Relaxed structures from a DFT study of these cases, among others:
- the reaction 1/2 O2(g) → O(surface) on initially bare Ta(110), after adsorbing 1.1 O per nm²
- the reaction O(g) → O(surface) on initially bare Ta(110), after adsorbing 1.1 O per nm²
- the reaction H2O(g) → O(surface) + H2(g) on initially bare Ta(110), after adsorbing 1.1 O per nm²
- the removal of one surface atom as Ta(g) on initially bare Ta(110), after adsorbing 1.1 O per nm²
- the removal of one surface atom as Ta(g) on bare Ta(110)
- the reaction 1/2 O2(g) → O(surface) on initially bare Ta(110), after adsorbing 3.3 O per nm²
- the reaction O(g) → O(surface) on initially bare Ta(110), after adsorbing 3.3 O per nm²
- the reaction H2O(g) → O(surface) + H2(g) on initially bare Ta(110), after adsorbing 3.3 O per nm²

They can include metastable forms and reference structures, such as a clean host or a free molecule. Learned potentials proposed many of the starting structures, and made any amorphous part.

The surface at one coverage (OTa60), relaxed in r2SCAN+rVV10 with the first 24 atoms held:
61
Lattice="10.9239 0 0 -3.9723 8.4266 0 0 0 29" pbc="T T F"
Ta 1.49 0.702 2
Ta 6.952 0.702 2
Ta -0.993 2.107 2
Ta 4.469 2.107 2
Ta 1.986 3.511 2
Ta 7.448 3.511 2
Ta -0.497 4.915 2
Ta 4.965 4.915 2
Ta -2.979 6.32 2
Ta 2.483 6.32 2
Ta 0 7.724 2
Ta 5.462 7.724 2
Ta 0 0 4.329
Ta 5.462 0 4.329
Ta 2.979 1.404 4.329
Ta 8.441 1.404 4.329
Ta 0.497 2.809 4.329
Ta 5.958 2.809 4.329
Ta -1.986 4.213 4.329
Ta 3.476 4.213 4.329
Ta 0.993 5.618 4.329
Ta 6.455 5.618 4.329
Ta -1.49 7.022 4.329
Ta 3.972 7.022 4.329
Ta 1.491 0.698 6.64
Ta 6.944 0.695 6.64
Ta -0.989 2.109 6.645
Ta 4.471 2.104 6.64
Ta 1.992 3.499 6.63
Ta 7.449 3.513 6.639
Ta -0.488 4.916 6.64
Ta 4.962 4.914 6.645
Ta -2.969 6.321 6.641
Ta 2.478 6.313 6.64
Ta 5.461 7.725 6.639
Ta -0.001 7.729 6.657
Ta 5.446 0.01 8.994
Ta 10.91 0 8.968
Ta 2.975 1.414 9.005
Ta 8.439 1.4 8.958
Ta 0.492 2.814 8.98
Ta 5.969 2.82 8.969
Ta -1.983 4.217 8.97
Ta 3.475 4.22 8.981
Ta 0.989 5.627 8.964
Ta 6.46 5.618 8.958
Ta -1.486 7.04 8.995
Ta 3.967 7.023 8.97
Ta 1.394 0.748 11.239
Ta 6.94 0.741 11.174
Ta 9.908 2.089 11.216
Ta 4.495 2.211 11.239
Ta 2.01 3.46 11.181
Ta 7.485 3.526 11.194
Ta 4.995 4.923 11.216
Ta 7.923 6.353 11.175
Ta 5.43 7.708 11.194
Ta -0.462 4.983 11.265
Ta 2.409 6.335 11.266
Ta -0.09 7.922 11.283
O 0.669 6.304 12.32

The surface at one coverage (O3Ta60), relaxed in r2SCAN+rVV10 with the first 24 atoms held:
63
Lattice="10.9239 0 0 -3.9723 8.4266 0 0 0 29" pbc="T T F"
Ta 1.49 0.702 2
Ta 6.952 0.702 2
Ta -0.993 2.107 2
Ta 4.469 2.107 2
Ta 1.986 3.511 2
Ta 7.448 3.511 2
Ta -0.497 4.915 2
Ta 4.965 4.915 2
Ta -2.979 6.32 2
Ta 2.483 6.32 2
Ta 0 7.724 2
Ta 5.462 7.724 2
Ta 0 0 4.329
Ta 5.462 0 4.329
Ta 2.979 1.404 4.329
Ta 8.441 1.404 4.329
Ta 0.497 2.809 4.329
Ta 5.958 2.809 4.329
Ta -1.986 4.213 4.329
Ta 3.476 4.213 4.329
Ta 0.993 5.618 4.329
Ta 6.455 5.618 4.329
Ta -1.49 7.022 4.329
Ta 3.972 7.022 4.329
Ta 1.49 0.707 6.644
Ta 6.958 0.698 6.633
Ta 4.466 2.108 6.644
Ta 1.984 3.515 6.638
Ta 7.443 3.498 6.639
Ta -0.501 4.92 6.628
Ta 2.482 6.327 6.628
Ta 7.944 6.312 6.632
Ta 5.474 7.723 6.639
Ta 9.928 2.109 6.659
Ta 4.967 4.92 6.659
Ta -0.004 7.732 6.661
Ta 0.015 0.018 8.963
Ta 2.974 1.416 8.961
Ta 8.44 1.43 8.985
Ta 0.487 2.821 8.965
Ta 5.937 2.809 8.962
Ta 3.474 4.228 8.966
Ta 8.916 4.216 9.007
Ta 0.994 5.617 8.997
Ta 6.436 5.637 8.982
Ta -1.474 7.023 8.978
Ta 3.984 7.04 9.006
Ta 1.478 8.415 8.977
Ta 6.985 0.658 11.121
Ta 1.948 3.591 11.107
Ta 7.955 6.264 11.121
Ta -1.053 2.275 11.276
Ta 7.298 3.517 11.297
Ta -0.532 4.915 11.266
Ta 4.879 5.069 11.275
Ta 2.509 6.347 11.267
Ta 0.081 7.553 11.268
Ta 5.551 7.845 11.295
Ta 1.515 0.72 11.457
Ta 4.439 2.099 11.456
O -0.25 0.736 12.387
O 3.313 0.696 12.373
O 5.549 3.469 12.388

A gas (O2Ta, net moment 1 μB), relaxed in r2SCAN+rVV10:
3
O2Ta
Ta -0.001 -0.003 -0.701
O 1.359 -0.018 0.348
O -1.357 0.022 0.353

The surface at one coverage (O4Ta60), relaxed in r2SCAN+rVV10 with the first 24 atoms held:
64
Lattice="10.9239 0 0 -3.9723 8.4266 0 0 0 29" pbc="T T F"
Ta 1.49 0.702 2
Ta 6.952 0.702 2
Ta -0.993 2.107 2
Ta 4.469 2.107 2
Ta 1.986 3.511 2
Ta 7.448 3.511 2
Ta -0.497 4.915 2
Ta 4.965 4.915 2
Ta -2.979 6.32 2
Ta 2.483 6.32 2
Ta 0 7.724 2
Ta 5.462 7.724 2
Ta 0 0 4.329
Ta 5.462 0 4.329
Ta 2.979 1.404 4.329
Ta 8.441 1.404 4.329
Ta 0.497 2.809 4.329
Ta 5.958 2.809 4.329
Ta -1.986 4.213 4.329
Ta 3.476 4.213 4.329
Ta 0.993 5.618 4.329
Ta 6.455 5.618 4.329
Ta -1.49 7.022 4.329
Ta 3.972 7.022 4.329
Ta 1.498 0.704 6.644
Ta 6.95 0.712 6.643
Ta -0.993 2.107 6.641
Ta 1.987 3.502 6.643
Ta 7.44 3.511 6.645
Ta 4.954 4.916 6.631
Ta -2.979 6.32 6.625
Ta 2.483 6.32 6.623
Ta 0.011 7.724 6.631
Ta 4.469 2.107 6.671
Ta -0.491 4.914 6.66
Ta 5.456 7.727 6.66
Ta 5.473 0.002 8.98
Ta 2.99 1.421 8.981
Ta 8.444 1.413 8.954
Ta 0.493 2.801 8.954
Ta 5.948 2.793 8.98
Ta -1.988 4.22 8.967
Ta 3.465 4.213 8.98
Ta 0.969 5.626 8.98
Ta 6.451 5.604 9.005
Ta -1.486 7.036 9.005
Ta 3.996 7.015 8.98
Ta 6.953 8.421 8.966
Ta 1.551 0.661 11.101
Ta 7.386 3.553 11.101
Ta 2.482 6.32 11.075
Ta 4.904 4.876 11.303
Ta -0.603 5.069 11.261
Ta -2.98 6.32 11.269
Ta 5.568 7.573 11.26
Ta 0.061 7.766 11.303
Ta 4.469 2.108 11.402
Ta 7.035 0.692 11.451
Ta -0.994 2.107 11.457
Ta 1.903 3.523 11.451
O 5.284 0.59 12.44
O 8.824 0.709 12.389
O 0.113 3.506 12.388
O 3.652 3.625 12.441

The surface at one coverage (O6Ta60), relaxed in r2SCAN+rVV10 with the first 24 atoms held:
66
Lattice="10.9239 0 0 -3.9723 8.4266 0 0 0 29" pbc="T T F"
Ta 1.49 0.702 2
Ta 6.952 0.702 2
Ta -0.993 2.107 2
Ta 4.469 2.107 2
Ta 1.986 3.511 2
Ta 7.448 3.511 2
Ta -0.497 4.915 2
Ta 4.965 4.915 2
Ta -2.979 6.32 2
Ta 2.483 6.32 2
Ta 0 7.724 2
Ta 5.462 7.724 2
Ta 0 0 4.329
Ta 5.462 0 4.329
Ta 2.979 1.404 4.329
Ta 8.441 1.404 4.329
Ta 0.497 2.809 4.329
Ta 5.958 2.809 4.329
Ta -1.986 4.213 4.329
Ta 3.476 4.213 4.329
Ta 0.993 5.618 4.329
Ta 6.455 5.618 4.329
Ta -1.49 7.022 4.329
Ta 3.972 7.022 4.329
Ta 1.489 0.703 6.638
Ta -0.987 2.111 6.633
Ta 4.462 2.103 6.633
Ta 7.456 3.508 6.636
Ta 4.974 4.909 6.639
Ta 2.483 6.311 6.637
Ta 5.466 7.721 6.644
Ta 6.956 0.696 6.665
Ta 1.98 3.509 6.651
Ta -0.498 4.936 6.656
Ta -2.976 6.329 6.666
Ta -0.013 7.728 6.659
Ta 3.964 7.028 8.939
Ta 6.939 8.421 8.95
Ta 5.459 0.005 8.97
Ta 2.969 1.408 9.005
Ta 8.427 1.398 8.974
Ta 0.493 2.805 8.953
Ta 5.97 2.824 9.001
Ta -1.98 4.208 8.972
Ta 3.474 4.209 8.99
Ta 0.998 5.636 8.959
Ta 6.465 5.628 8.954
Ta -1.494 7.018 9.02
Ta 5.039 4.942 11.097
Ta -0.981 2.092 11.173
Ta 0.045 7.804 11.237
Ta 1.472 0.551 11.277
Ta 6.848 0.85 11.309
Ta 4.426 2.245 11.267
Ta 1.975 3.344 11.295
Ta 7.5 3.545 11.288
Ta -0.408 4.981 11.42
Ta 2.536 6.277 11.426
Ta 7.927 6.26 11.405
Ta 5.395 7.732 11.435
O 0.665 2.13 12.346
O 5.089 0.65 12.374
O -2.118 4.773 12.438
O 1.363 4.981 12.399
O 3.619 7.681 12.384
O 7.134 7.787 12.425

The surface at one coverage (O9Ta60), relaxed in r2SCAN+rVV10 with the first 24 atoms held:
69
Lattice="10.9239 0 0 -3.9723 8.4266 0 0 0 29" pbc="T T F"
Ta 1.49 0.702 2
Ta 6.952 0.702 2
Ta -0.993 2.107 2
Ta 4.469 2.107 2
Ta 1.986 3.511 2
Ta 7.448 3.511 2
Ta -0.497 4.915 2
Ta 4.965 4.915 2
Ta -2.979 6.32 2
Ta 2.483 6.32 2
Ta 0 7.724 2
Ta 5.462 7.724 2
Ta 0 0 4.329
Ta 5.462 0 4.329
Ta 2.979 1.404 4.329
Ta 8.441 1.404 4.329
Ta 0.497 2.809 4.329
Ta 5.958 2.809 4.329
Ta -1.986 4.213 4.329
Ta 3.476 4.213 4.329
Ta 0.993 5.618 4.329
Ta 6.455 5.618 4.329
Ta -1.49 7.022 4.329
Ta 3.972 7.022 4.329
Ta 1.479 0.697 6.634
Ta 6.951 0.716 6.642
Ta 1.975 3.52 6.642
Ta 4.977 4.915 6.639
Ta -2.969 6.299 6.646
Ta -0.008 7.715 6.64
Ta 5.472 7.729 6.634
Ta -0.997 2.112 6.662
Ta 4.467 2.112 6.657
Ta 7.46 3.508 6.667
Ta -0.503 4.904 6.667
Ta 2.478 6.324 6.656
Ta 2.982 1.385 8.948
Ta 3.983 7.006 8.948
Ta -3.968 8.415 8.926
Ta 8.447 1.381 8.961
Ta 0.509 2.789 8.962
Ta 5.97 2.799 8.968
Ta 3.469 4.184 8.952
Ta 0.992 5.602 8.969
Ta 6.444 5.601 8.954
Ta -1.471 7.019 8.955
Ta 1.514 8.412 8.953
Ta 8.946 4.192 9.101
Ta 4.508 1.958 11.21
Ta 2.569 6.194 11.21
Ta 7.953 6.298 11.236
Ta 1.468 0.661 11.342
Ta 9.878 2.216 11.316
Ta 5.504 7.714 11.342
Ta 6.935 0.635 11.393
Ta 2.046 3.481 11.394
Ta 7.321 3.471 11.38
Ta 4.942 4.76 11.353
Ta -0.388 4.987 11.381
Ta 0.132 7.641 11.355
O 10.631 0.618 12.355
O 3.167 0.763 12.352
O 8.111 1.952 12.401
O 0.282 3.41 12.402
O 3.746 3.454 12.427
O 6.824 5.064 12.425
O -1.302 6.384 12.426
O 4.345 6.468 12.351
O 1.901 7.735 12.428

The surface at one coverage (O12Ta60), relaxed in r2SCAN+rVV10 with the first 24 atoms held:
72
Lattice="10.9239 0 0 -3.9723 8.4266 0 0 0 29" pbc="T T F"
Ta 1.49 0.702 2
Ta 6.952 0.702 2
Ta -0.993 2.107 2
Ta 4.469 2.107 2
Ta 1.986 3.511 2
Ta 7.448 3.511 2
Ta -0.497 4.915 2
Ta 4.965 4.915 2
Ta -2.979 6.32 2
Ta 2.483 6.32 2
Ta 0 7.724 2
Ta 5.462 7.724 2
Ta 0 0 4.329
Ta 5.462 0 4.329
Ta 2.979 1.404 4.329
Ta 8.441 1.404 4.329
Ta 0.497 2.809 4.329
Ta 5.958 2.809 4.329
Ta -1.986 4.213 4.329
Ta 3.476 4.213 4.329
Ta 0.993 5.618 4.329
Ta 6.455 5.618 4.329
Ta -1.49 7.022 4.329
Ta 3.972 7.022 4.329
Ta 6.952 0.702 6.636
Ta 4.469 2.107 6.637
Ta 1.986 3.511 6.636
Ta -0.496 4.916 6.636
Ta -2.979 6.32 6.637
Ta 5.462 7.725 6.637
Ta 1.49 0.702 6.66
Ta -0.993 2.107 6.66
Ta 7.448 3.511 6.66
Ta 4.965 4.916 6.66
Ta 2.483 6.32 6.66
Ta 0 7.725 6.66
Ta 5.422 0.016 8.954
Ta 2.939 1.42 8.954
Ta 8.481 1.391 8.954
Ta 0.456 2.824 8.954
Ta 5.998 2.795 8.954
Ta 3.515 4.2 8.954
Ta 8.898 4.229 8.954
Ta 1.033 5.604 8.954
Ta 6.415 5.633 8.954
Ta -1.45 7.008 8.954
Ta 3.932 7.038 8.954
Ta -3.933 8.413 8.955
Ta 6.95 0.704 11.223
Ta 4.468 2.108 11.224
Ta 1.985 3.513 11.223
Ta -0.498 4.917 11.223
Ta -2.981 6.321 11.223
Ta 5.461 7.726 11.224
Ta 1.489 0.704 11.57
Ta -0.994 2.108 11.57
Ta 7.448 3.512 11.57
Ta 4.965 4.917 11.57
Ta 2.482 6.321 11.57
Ta 0 7.726 11.57
O 10.538 0.372 12.44
O 3.364 1.034 12.44
O 8.056 1.776 12.439
O 0.881 2.439 12.44
O 5.573 3.181 12.44
O -1.602 3.843 12.44
O 3.09 4.585 12.439
O 6.84 5.248 12.44
O 0.607 5.99 12.44
O 4.357 6.652 12.44
O -1.875 7.394 12.44
O 1.874 8.057 12.44

The surface at one coverage (O18Ta60), relaxed in r2SCAN+rVV10 with the first 24 atoms held:
78
Lattice="10.9239 0 0 -3.9723 8.4266 0 0 0 29" pbc="T T F"
Ta 1.49 0.702 2
Ta 6.952 0.702 2
Ta -0.993 2.107 2
Ta 4.469 2.107 2
Ta 1.986 3.511 2
Ta 7.448 3.511 2
Ta -0.497 4.915 2
Ta 4.965 4.915 2
Ta -2.979 6.32 2
Ta 2.483 6.32 2
Ta 0 7.724 2
Ta 5.462 7.724 2
Ta 0 0 4.329
Ta 5.462 0 4.329
Ta 2.979 1.404 4.329
Ta 8.441 1.404 4.329
Ta 0.497 2.809 4.329
Ta 5.958 2.809 4.329
Ta -1.986 4.213 4.329
Ta 3.476 4.213 4.329
Ta 0.993 5.618 4.329
Ta 6.455 5.618 4.329
Ta -1.49 7.022 4.329
Ta 3.972 7.022 4.329
Ta 1.487 0.664 6.624
Ta 6.949 0.664 6.624
Ta -0.967 2.097 6.632
Ta 4.495 2.097 6.632
Ta 1.983 3.473 6.624
Ta 7.445 3.473 6.624
Ta -0.47 4.906 6.632
Ta 4.992 4.906 6.632
Ta 2.48 6.281 6.624
Ta 7.942 6.281 6.624
Ta 0.026 7.715 6.632
Ta 5.488 7.715 6.632
Ta 2.981 1.282 8.905
Ta 8.443 1.282 8.905
Ta 3.477 4.091 8.905
Ta 8.939 4.091 8.905
Ta -1.488 6.9 8.905
Ta 3.974 6.9 8.905
Ta 0 0.055 9.096
Ta 5.462 0.055 9.096
Ta 0.497 2.864 9.096
Ta 5.959 2.864 9.096
Ta 0.993 5.673 9.096
Ta 6.455 5.673 9.096
O 1.864 0.041 10.231
O 7.326 0.041 10.231
O 2.361 2.85 10.231
O 7.823 2.85 10.231
O -2.605 5.659 10.231
O 2.857 5.659 10.231
Ta 4.148 2.335 11.319
Ta 9.61 2.335 11.319
Ta -0.817 5.144 11.319
Ta 4.645 5.144 11.319
Ta -0.321 7.953 11.319
Ta 5.141 7.953 11.319
Ta 0.814 0.33 12.028
Ta 6.276 0.33 12.028
Ta 1.311 3.139 12.028
Ta 6.773 3.139 12.028
Ta 1.807 5.947 12.028
Ta 7.269 5.947 12.028
O 2.539 1.401 12.369
O 8.001 1.401 12.369
O 3.035 4.21 12.369
O 8.497 4.21 12.369
O -1.93 7.019 12.369
O 3.532 7.019 12.369
O -0.005 1.946 12.919
O 5.458 1.946 12.919
O 0.492 4.755 12.919
O 5.954 4.755 12.919
O 0.989 7.564 12.919
O 6.451 7.564 12.919

The surface at one coverage (O24Ta60), relaxed in r2SCAN+rVV10 with the first 24 atoms held:
84
Lattice="10.9239 0 0 -3.9723 8.4266 0 0 0 29" pbc="T T F"
Ta 1.49 0.702 2
Ta 6.952 0.702 2
Ta -0.993 2.107 2
Ta 4.469 2.107 2
Ta 1.986 3.511 2
Ta 7.448 3.511 2
Ta -0.497 4.915 2
Ta 4.965 4.915 2
Ta -2.979 6.32 2
Ta 2.483 6.32 2
Ta 0 7.724 2
Ta 5.462 7.724 2
Ta 0 0 4.329
Ta 5.462 0 4.329
Ta 2.979 1.404 4.329
Ta 8.441 1.404 4.329
Ta 0.497 2.809 4.329
Ta 5.958 2.809 4.329
Ta -1.986 4.213 4.329
Ta 3.476 4.213 4.329
Ta 0.993 5.618 4.329
Ta 6.455 5.618 4.329
Ta -1.49 7.022 4.329
Ta 3.972 7.022 4.329
Ta 1.471 0.736 6.628
Ta 6.948 0.74 6.64
Ta 2.012 3.551 6.637
Ta -0.527 4.917 6.642
Ta 2.481 6.34 6.59
Ta 7.927 6.326 6.611
Ta -0.022 7.73 6.612
Ta 5.44 7.709 6.616
Ta 4.472 2.145 6.683
Ta 9.914 2.139 6.668
Ta 7.464 3.556 6.722
Ta 4.963 4.909 6.651
Ta 10.783 0.115 8.881
Ta 5.355 0.197 8.862
Ta 6.426 5.672 8.944
Ta 0.93 5.768 8.861
Ta 3.76 7.108 8.923
Ta -1.699 7.15 8.898
Ta 2.946 1.411 9.007
Ta 8.423 1.357 9.005
Ta 0.562 2.807 8.982
Ta 3.598 4.153 9.119
Ta 6.114 2.831 9.201
Ta -1.826 4.221 9.163
O 1.738 4.408 10.059
O 4.653 5.721 10.22
O -0.74 5.851 10.204
O 2.007 7.139 10.313
O 7.274 4.392 10.37
O 7.494 7.098 10.36
O -0.429 3.455 10.829
Ta 5.507 7.338 11.173
Ta 0.089 7.503 11.193
Ta 1.501 0.466 11.275
Ta 7.016 0.521 11.343
Ta 9.762 1.778 11.473
Ta 4.403 1.982 11.454
Ta 1.561 3.206 11.611
Ta 6.799 3.644 12.09
O 5.149 0.328 12.361
O -1.552 7.462 12.442
O 2.612 1.779 12.492
O 7.94 1.976 12.507
O 2.647 4.747 12.498
O 6.084 5.673 12.492
O 3.889 7.191 12.488
O 10.471 0.127 12.634
O 0.386 6.029 12.775
O 5.004 3.509 12.911
O 8.523 4.536 12.928
Ta 4.272 5.471 13.36
O 0.69 3.277 13.473
Ta -1.514 5.951 13.674
Ta 1.272 4.91 14.083
Ta 6.479 7.7 14.442
O 5.137 6.438 14.828
O -2.768 6.848 14.761
O 2.963 5.15 14.876
O -0.319 5.372 15.071
O 10.282 0.562 15.564

A gas (OTa, net moment 1 μB), relaxed in r2SCAN+rVV10:
2
OTa
Ta 0 0.007 -0.842
O 0 -0.007 0.842
